Crystal & Case & Theory & Remark & Total energy relative to the AbC AcB stacking [meV per unit cell] & Interlayer separation measured between the facing planes of atoms [angstrom] & out-of-plane potential difference (top minus bottom, in vacuum) [mV] \\
\hline
PtSSe/PtSe2 van der Waals bilayer in AbC CbA stacking, upper PtSSe layer with S facing PtSe2, Se facing vacuum and Pt in between & stacking order: bottom → top, anions: uppercase, in-plane lattices: strained to match & DFT (LDA) & not checked against measurements & 132.07 & 3.636 & 558.0 \\
SnSSe-on-SnSe2 bilayer with the SnSSe layer ordered S-Sn-Se upward, in the intermediate stacking midway between AbC AcB and AbC BaC & stacking order: bottom → top, anions: uppercase, in-plane lattices: strained to match & r2SCAN+rVV10 & not checked against measurements & 18.00 & 3.202 & 248.8 \\
PtSSe/ZrS2 heterobilayer (PtSSe on top, Se-Pt-S from the bottom) with the top layer slid 5/6 of the long cell diagonal from AbC CbA stacking & site labels read bottom to top with capitals for anions, layers strained to one common lattice, AbC AcB stacking at 1/3 & r2SCAN+rVV10 & not checked against measurements & 51.49 & 3.434 & -612.0 \\